According to LAK on r²SCAN geometries, an O atom (bonded to 1 In, 1 Ga and 2 Zn at 1.92 to 2.22 Å) in amorphous In-Ga-Zn oxide (In:Ga:Zn = 1:4:1) (defect-free, quenched sample 3) (remark: such values missed their lab check; a learned potential made the glass; the sign means little, as η is near 1) has a quadrupole coupling C_Q of ¹⁷O of -1.78 MHz. At the HSE06 (partly with r²SCAN force constants) + T-matrix and Boltzmann transport level, H_As in InAs (neutral, H relaxed off the site, like an interstitial beside a vacancy, 1e20 defects/cm³) (remark: the same calculation in r2SCAN missed its lab check; from a small supercell, whose images affect the defect strongly) shows a mean phonon-defect scattering rate (0.5 THz) of 0.38 ns⁻¹, a mean phonon-defect scattering rate (1 THz) of 16 ns⁻¹, a mean phonon-defect scattering rate (1.5 THz) of 63 ns⁻¹ and a mean phonon-defect scattering rate (2 THz) of 75 ns⁻¹.